Formula, Space group, Theory, Result
FeCoSi2, Cm, r²SCAN, bulk modulus 235 GPa
La2MgTe4, I-42d, r2SCAN+rVV10, mean Bader charge (La) 1.71 e; mean Bader charge (Mg) 1.64 e; mean Bader charge (Te) -1.26 e
Sc13Mg3, Amm2, r²SCAN, states at the Fermi level 1.00 per eV per atom
K2Sc2Bi2Se, I4/mmm, r2SCAN+rVV10, states at Fermi level with spin-orbit coupling 0.11 per eV per atom